Simulation summary

At the DD-PBE0 on HSE06 geometries level, N on O's site next to interstitial H in β-Ga2O3 (space group C2/m) (charge +1, spin 1/2, on the O site with 3 Ga at a mean 1.87 Å, about C1 symmetry, nucleus: Ga with 4 O at 1.81 to 1.88 Å, 3.4 Å from the atom with the most spin) (remark: this charge is never the stable one) shows a ⁶⁹Ga quadrupole coupling constant of -24.0 MHz and a spin density integrated over the atom's Voronoi cell of -0.001 electrons.

According to HSE06, Fe on Ga's site next to a vacancy of N in wurtzite GaN (space group P63mc) (charge +2, spin 2, about Cs symmetry, nucleus: Ga with 4 N at 1.92 to 1.95 Å, 3.24 Å from the atom with the most spin) (remark: the sign means little, as η is near 1) has a ⁶⁹Ga quadrupole coupling constant of 7.46 MHz and an EFG asymmetry (Vxx − Vyy)/Vzz of 0.94.

At the HSE06 level, Ga on Zn's site next to interstitial O in InGaZnO4 (space group P2/m) (Ga and Zn ordered in rows, charge 0, spin 1/2, about C1 symmetry, nucleus: Ga with 5 O at 1.81 to 2.18 Å, 1.81 Å from the atom with the most spin) (remark: this charge is never the stable one) shows a ⁶⁹Ga quadrupole coupling constant of -41.8 MHz, an EFG asymmetry (Vxx − Vyy)/Vzz of 0.45, a spin density integrated over the atom's Voronoi cell of -0.007 electrons, an integrated s spin density inside the atomic PAW sphere of -0.004 electrons, a local p-channel spin population (PAW-sphere projection) of -0.007 electrons and a d contribution to the site's PAW-sphere spin magnetisation of 0.001 electrons.